Simulation summary

the surface dissociation step SiH$_{3}$* + * → SiH$_{2}$* + H* on Co/Si-terminated CoSi(100) was studied in rev-vdW-DF2 (remark: not checked against measurements), where its reaction energy (each species adsorbed separately) equals 0.04 eV.
Within RPBE//rev-vdW-DF2, the reaction MoH2Cp2* + H* → MoH2(Cp)* + CpH* on Mo(110) (remark: this method puts whole depositions too far uphill) is found to have a reaction energy (each species adsorbed separately) of -1.52 eV.
the loss of one H atom from adsorbed CH$_{2}$CHCHCH$_{2}$O to the Ru(0001) surface, leaving CH$_{2}$CHCHCHO* and H* was studied in r2SCAN+rVV10//rev-vdW-DF2 (remark: not checked against measurements), where its reaction energy (each species adsorbed separately) equals -0.54 eV.
The etch step (*Ge)2SiF2 + F(g) → (*Ge)SiF3 + *Ge• (F• breaking the Si-Ge back bond, from the Si side; once the site has reacted with 1 F2; Ge in place of three of the site's Si neighbours) on (2×1)-reconstructed Si(100) carrying one F on every dimer atom (1.18 nm² supercell) was studied in RPBE//r2SCAN+rVV10 (remark: not checked against measurements; the path was followed in a higher electronic state), where its reaction energy (from the separated reactants to the product) equals -3.92 eV.
Within rev-vdW-DF2//r2SCAN+rVV10, the reaction SiH3(NiPr2) → SiH3* + NiPr2* (dissociative adsorption) on clean (111) surface of Rh (0.99 nm² supercell) (remark: not checked against measurements; crowded by its periodic images; its electronic state is in doubt; other bonds change too; r2SCAN+rVV10's magnetism here may be an artefact) is found to have a reaction energy (from the separated reactants to the product) of -3.20 eV.
the reaction IrCp(CO)2* → Ir(cyclo[CCHCHCHCH])(CO)2* + H* on Si-terminated IrSi(011) (axes b < a < c) was studied in rev-vdW-DF2 (remark: this method puts whole depositions too far uphill), where its reaction energy (each species adsorbed separately) equals -0.51 eV.
Within PBE0-D3(BJ) on r2SCAN+rVV10 geometries, the reaction Si-O + HF → Si-F + H-O of one molecule with one Si-O bond in densified glassy SiO$_{2}$ (representative scissile bond of 1.62 Å, attacked Si center 4-fold coordinated by O, departing O 2-fold by Si with a bond angle of 139°) (remark: the same calculation in r2SCAN+rVV10 missed its lab check on reaction energies; the glass is a bond-switching model; the attacked bond doesn't fully break) is found to have a reaction energy (from the free gas and the empty glass, negative if favourable) of 0.78 eV.
Within r2SCAN+rVV10, the reaction RuO4 → RuO3* + O* at a full inhibitor layer of trimethoxy(phenyl)silane (bound by SiPh(OMe)3 → SiC8H11O2* + CH3O*; 1.1 per nm²), less one molecule per cell, on bare TiN(100) (1.78 nm² cell) (remark: not checked against measurements; other bonds change too) is found to have a reaction energy (from the separated reactants to the adsorbed products) of -9.31 eV.
The reaction OH* + BuPO3H2 → O2P(OH)Bu* + H2O (BuPO3H2 = butylphosphonic acid) on non-crystalline TiO$_{2}$ with 4.1 surface OH groups per square nanometer (surface cell area 1.46 nm²) was studied in rev-vdW-DF2//r2SCAN+rVV10 (remark: not checked against measurements; one patch of a glass that a learned potential made; other bonds change too; the path is probably at a poor site), where its reaction energy (from the separated reactants to the adsorbed products) equals -1.53 eV, its reaction energy (from the separated reactants to the separated products) equals -1.26 eV and its desorption energy of the gaseous product equals 0.27 eV.
The reaction Hf-O + H2 → Hf-H + H-O of one molecule with one Hf-O bond in amorphous HfO2 (at one 2 Å bond picked as typical, with the attacked Hf bonded to 5 O, and the leaving O to 4 Hf at angles of 102°, 108° and 123° to the bond) was studied in PBE0-D3(BJ) on r2SCAN+rVV10 geometries (remark: the same calculation in r2SCAN+rVV10 missed its lab check on reaction energies; a learned potential made the glass; other bonds change too; the search is unsure in glasses with a metal; the attacked bond doesn't fully break), where its reaction energy (from the free gas and the empty glass, negative if favourable) equals 1.31 eV.
Within RPBE//rev-vdW-DF2, the reaction CH3NCH* → CH3N* + CH* on Si-terminated hexagonal MoSi2(10-11) (remark: not checked against measurements) is found to have a reaction energy (each species adsorbed separately) of -0.37 eV.
Within rev-vdW-DF2//r2SCAN+rVV10, the reaction RuO4 → RuO4* (between the inhibitors) at a full inhibitor layer of benzenethiol (bound by PhSH → C6H5S* + ½ H2; 5.4 per nm²), less one molecule per cell, on bare Cu(111) (1.48 nm² cell) (remark: not checked against measurements; the inhibitors move aside, over an unknown barrier) is found to have a reaction energy (from the separated reactants to the adsorbed products) of -1.65 eV.
the SiHCH₃* → SiCH₃* + H* step on the Si-terminated PtSi(011) slab (axes b < a < c) was studied in rev-vdW-DF2 (remark: not checked against measurements), where its reaction energy (each species adsorbed separately) equals -0.48 eV.
the reaction cyclo[CH2CHCHCHCHCH]* → C6H6* + H* on Si-terminated C49-TiSi2(021) (axes a < c < b) was studied in optB88-vdW//rev-vdW-DF2 (remark: not checked against measurements; the surface itself rearranges), where its reaction energy (each species adsorbed separately) equals -0.23 eV.
The etch step *IrO2 + *O → IrO3(g) (the Ir is an adatom, and takes O from the terrace) on (111) surface of iridium carrying 3.9 O per nm² on the terrace (1.02 nm² supercell) was studied in rev-vdW-DF2//r2SCAN+rVV10 (remark: not checked against measurements; the open-shell product is less sure), where its reaction energy (to the separated products) equals 3.35 eV and its desorption energy of the gaseous product equals 2.49 eV.